First-principles data

When Mn on Ga's site next to interstitial N in wurtzite GaN (space group P63mc) (charge 0, spin 5/2, about C1 symmetry, nucleus: Ga with 4 N at 1.85 to 1.92 Å, 3.62 Å from the atom with the most spin) is calculated with HSE (remark: a state with opposed spins is lower; not HSE06's ground state), the ⁶⁹Ga quadrupole coupling constant is 24.7 MHz, the EFG asymmetry parameter η is 0.12, the local spin population from Voronoi analysis is -0.013 electrons, the net s-electron spin within the atom's projector augmented-wave sphere is -0.007 electrons, the l = 1 component of the spin population in the atom's PAW sphere is -0.021 electrons and the d-orbital spin population in the atom's PAW sphere is 0.005 electrons.